compound  symmetry  method  remark  energy of mixing from Sb2STe2 and Sb2SSe2 in the R-3m structure [meV/atom]
monoclinic ordered Sb2STe0.5Se1.5  Pm, No. 6  HSE06+D3(BJ)  doubtful: it includes the strain energy of another functional's geometry  1.398